## RbHg2RuBr8 in P-1
r2SCAN+rVV10 results
field gradient Vzz (Rb): 2.61 ×10²¹ V/m²
field gradient's asymmetry (Rb): 0.07
quadrupole coupling size (Rb): 8.41 MHz
highest NQR line (Rb): 4.21 MHz
field gradient Vzz (Ru): -17.4 ×10²¹ V/m²
field gradient's asymmetry (Ru): 0.24

## Sr4LaAg5 in P4/mmm
r2SCAN results
states at the Fermi level per eV per atom of its element (Sr 4d): 1.09
states at the Fermi level per eV per atom of its element (La 5d): 1.34
states at the Fermi level per eV per atom of its element (La 4f): 0.16
states at the Fermi level per eV per atom of its element (Ag 4d): 0.047

## NiRuIr in Ama2
r2SCAN results
mean Bader basin volume (Ni): 9.9 Å³
mean Bader basin volume (Ru): 13.2 Å³
mean Bader basin volume (Ir): 15.3 Å³

## In5P3Te3 in Pmm2, #25
r2SCAN+rVV10 results
shear modulus: 23.3 GPa
Young's modulus: 59.7 GPa
Poisson ratio: 0.28
density: 5.31 g/cm³
hydrostatic bulk modulus: 46.0 GPa
universal anisotropy index: 0.90

## sodium magnesium bismuth arsenide Na2Mg2BiAs in P4mm, #99
r2SCAN+rVV10 results
formation energy: -0.6 eV per atom

## CaLaIn2 in P4/mmm
r2SCAN results
electrons per atom (filled shells, In 5p): 2.3
band centre from the Fermi level (filled shells, In 5p): -1.50 eV

## Hf2GeP in P6_3/mmc, #194
r2SCAN results
volume: 19 Å³ per atom

## Bi2Pd2O7 in Fd-3m
r2SCAN results
gap slope with pressure: -0.4 meV/GPa
calculated gap slope with log volume: 0.08 eV
calculated least direct gap slope with log volume: 0.08 eV
hydrostatic bulk modulus: 186 GPa

## C18H18O2S2 in P2_1/c, #14
r2SCAN+rVV10 results
formation energy: -0.1 eV per atom

## magnesium nickel platinum oxide Mg3Ni3PtO8 in R-3m, #166
r2SCAN+U results
nearest neighbours (Pt–O): 2.02 Å
nearest neighbours (Mg–O): 2.10 Å
nearest neighbours (Ni–O): 2.11 Å

## yttrium gold selenide Y6AuSe5 in C2/m, #12
r2SCAN results
mean Bader charge (Y): 1.75 e
mean Bader charge (Au): -2.58 e
mean Bader charge (Se): -1.58 e

## SrCaSn in P63/mmc
r2SCAN results
interband onset: 0.57 eV
sunlight absorbed by an opaque piece: 54 %
daylight through a 10 nm film: 19 %
width of hyperbolic range: 0.00 eV
mean interband ε2 from 800 to 2500 nm: 6.0

## Hf4Co4Ge7 in I4/mmm
r2SCAN results
mean Bader basin volume (Hf): 14.1 Å³
mean Bader basin volume (Co): 11.9 Å³
mean Bader basin volume (Ge): 16.8 Å³

## tantalum cobalt boride Ta2CoB2 in Immm, #71
r2SCAN results
colour CIELAB (L*): 75
colour CIELAB (a*): 2
colour CIELAB (b*): 1
colour CIELAB (C*): 2

## potassium magnesium telluride K6MgTe4 in P6_3mc, #186
r2SCAN+rVV10 results
volume: 39 Å³ per atom

## AmSe2At2 in P-1, #2
r2SCAN+rVV10 results
states at the Fermi level per eV per atom of its element (Am 6d): 0.11
states at the Fermi level per eV per atom of its element (Am 5f): 0.89
states at the Fermi level per eV per atom of its element (Se 4p): 0.37
states at the Fermi level per eV per atom of its element (At 6p): 0.42